{"compound": "O66.67Zr33.33 glass", "system": "interstitial C atom, site-averaged", "method": "HSE", "remark": "this method missed its lab check; a learned potential made the glass", "vertical CTL (+3 → +4) vs. VBM [eV]": 0.92, "E_CBM − ε_vert(+3→+4) [eV]": 4.33, "vertical CTL (+3 → +2) vs. VBM [eV]": 4.27, "E_CBM − ε_vert(+3→+2) [eV]": 0.98, "vertical CTL (+1 → +2) vs. VBM [eV]": 2.03, "E_CBM − ε_vert(+1→+2) [eV]": 3.18}